Computed values

crystal	space group	case	method	remark	electron effective mass [mₑ]	observed
trigonal Ga₄TeSe₃	P3m1, no. 156	+1.2% [112̄0] uniaxial strain	PBE+rVV10L	-	0.07	-
trigonal Ga₆PAs₅	P3m1, no. 156	-1.2% biaxial strain parallel to (101̄0)	DFT-r2SCAN	-	0.16	-
A-lanthanum oxide	-	-	PBE+D3(BJ)	doubtful	1.36	-
orthorhombic LiSe₂O₂Cl	Imm2, no. 44	-	PBE+D3(BJ)	-	1.56	-
tetragonal TiHf₂O₆	I4/mmm, no. 139	under an applied pressure of 4 GPa	DFT-PBE	doubtful	1.48	-
tetragonal Cu₂PbO₂	I4₁/amd, no. 141	-	revPBE	-	0.37	-
monoclinic AlGa₂N₃	Cc, no. 9	-2% biaxial strain parallel to (001)	vdW-DF-cx	-	0.21	-
rhombohedral Hf₂FeAgO₆	R3, no. 146	-	DFT-PBE	doubtful	3.60	-
tetragonal Al₃As₂Sb	I4̄m2, no. 119	-	MS2	doubtful	0.35	-
rhombohedral Na₃SI	R3, no. 146	lattice fixed to that of Ag₃SI	r2SCAN+D4	-	0.28	-
PbBi2TiO6	R3	-	DFT-r2SCAN	-	0.94	-
K2BiSbTe4	C2/m	-	DFT-PBEsol	-	0.14	-
monoclinic VTiO₄	P2₁/m, no. 11	-1.5% biaxial strain parallel to (100)	PBE+U	-	1.36	-
monoclinic ZnMgO₂	Cm, no. 8	-2.4% [010] uniaxial strain	TPSS	-	0.26	-
hexagonal MoWS₄	P6̄m2, no. 187	-1.5% biaxial strain parallel to (0001)	GFN1-xTB (tight binding)	doubtful: it relaxed to a cell whose proportions differ from the given one's by over 8%	0.96	-
ZnTiO3	Imma	-	DFT-PBE	doubtful	0.85	-
24R-silicon carbide	-	+1% biaxial strain parallel to (0001)	GFN1-xTB (tight binding)	-	0.61	unstrained SiC (alpha, wurtzite, P63mc): electron mass = 0.6 m_e (300 K)
orthorhombic disilicon dinitride oxide	Cmc2₁, no. 36	+1.2% [100] uniaxial strain	GLLB-SC	-	0.48	-
MoWTe4	P-6m2	-	rev-vdW-DF2	-	0.46	-
BeCd2HgS4	Pmm2	-	DFT-PBEsol	-	0.14	-
HfPtSi	F-43m	-	DFT-PBEsol	-	1.03	-
trigonal NaK₃Te₂O₆	P3̄, no. 147	-	DFT-r2SCAN	-	1.18	-
ZnH2O2	-	sheet	PBEsol+U	-	0.58	-
tetragonal SnGe₃Se₈	P4̄, no. 81	-	GLLB-SC	-	0.52	-